[vdW-DF-C09] Ru9O10 (P-1) (remark: doubtful: it includes the strain energy of another functional's geometry): ΔHf = -0.5 eV per atom
[PET-MAD-S 1.6 (machine-learned potential)] Al3S4 (Cmmm): lowest Γ-point phonon frequency excluding acoustic modes (imaginary reported as negative) = 122.0 cm⁻¹
[DFT-r2SCAN] Ti2CuAl2 (I4mm), -2% biaxial strain in the (001) plane: atomic volume = 15 Å3/atom
[DFT-PBEsol] Mn2FePtNi2 (P3m1): atomic volume = 12 Å3/atom
[DFT-PBEsol] Rb2PtF6 (P-3m1): ΔHf = -2.2 eV per atom
[r2SCAN+D3(BJ)] CI3F (Pnma), at 6 GPa: largest C–ligand distance in the first coordination shell = 1.359 Å, volumetric change = -23.01 %
[PET-OMat-S (machine-learned potential)] W2Co3Ag3 (Amm2), +1.5% shear strain between [100] and [001]: strain energy per atom = 0.482 meV/atom, shear stress τ = 0.684 GPa
[PET-MAD-S 1.6 (machine-learned potential)] MgIn2SnN4 (Pmm2): GH = 63.03 GPa, VRH-averaged elastic modulus E = 164.8 GPa, VRH Poisson's ratio = 0.307, isotropic aggregate VP = 5.991 km s⁻¹, S-wave velocity of the polycrystalline material = 3.159 km s⁻¹, elastic Debye temperature θD = 435.4 K
[MACE-MPA-0 (machine-learned potential)] Co4NiPt3 (Cm): atomic volume = 13 Å3/atom
[DFT-PBEsol] W2Ru5 (R-3m), +2.4% biaxial strain in the (0001) plane, other dimensions held: DOS near EF (about ±0.2 eV) = 1.174 states/eV per atom, strain energy per atom = 36.26 meV/atom, average in-plane stress (σxx + σyy)/2 (tensile > 0) = 15.96 GPa
[PET-OMat-S (machine-learned potential)] CoNi2InSb (P3m1): bulk modulus B0 = 125 GPa
[DFT-PBEsol] KScS2 (C2), on the lattice of KAlS2: theoretical bandgap = 2.0 eV
[DFT-r2SCAN] LiLa2FeO6 (R-3) (remark: not the ground state): effective mass of electrons = 1.50 m₀
[DFT (LDA)] TaVSe4 (P2/m): magnetic moment = 0.2 μ_B/atom
[DFT (LDA)] 3R graphite (carbon), +2% uniaxial strain along [0001]: strain energy per atom = 0.001 meV/atom, uniaxial normal stress (compression negative) = 0.558 GPa
[DFT-r2SCAN] MgYRh2Sn2 (P-3m1): ρ = 7.675 g/cm³, mean NN distance = 2.760 Å, cell length a = 4.449 Å, cell parameter along the c axis = 7.023 Å, average nearest-neighbor distance at the 4-coordinate Sn site = 2.670 Å
[DFT-r2SCAN] Sr4Sb2O (I4mm): atomic volume = 31 Å3/atom
[DFT-r2SCAN] SnGe3Se3Te (Amm2), +2% biaxial strain in the (100) plane, other dimensions held: optical transition energy (median) = 1.978 eV, strain energy per atom = 5.625 meV/atom, average in-plane stress (σxx + σyy)/2 (tensile > 0) = 1.842 GPa
[DFT-HSE06] Ba2SrCdTe4 (Imma), Imma order with 62% unlike pairs: ρ = 5.354 g/cm³, mean NN distance = 3.284 Å, cell length a = 9.471 Å, b = 13.60 Å, cell parameter along the c axis = 9.486 Å
[r2SCAN+rVV10] C7H5Br2NO2 (P-1), -3% uniaxial strain along [001], other dimensions held (remark: doubtful): effective mass of electrons = 4.80 m₀
[optPBE-vdW] Cs2La2TeSe3 (P3m1): ΔHf = -1.8 eV per atom
[TM] GeZrO3 (Pm-3m): ΔHf = -2.1 eV per atom
[GFN1-xTB (tight binding)] Nb7Mo (I4/mmm): GH = 41.15 GPa, VRH-averaged elastic modulus E = 109.9 GPa, stiffness matrix element C11 = 170.3 GPa, stiffness matrix element C12 = 73.62 GPa, stiffness matrix element C13 = 90.25 GPa, stiffness matrix element C33 = 155.8 GPa
[SevenNet-0 (machine-learned potential)] SiGe (Pnnm): bulk modulus B0 = 70 GPa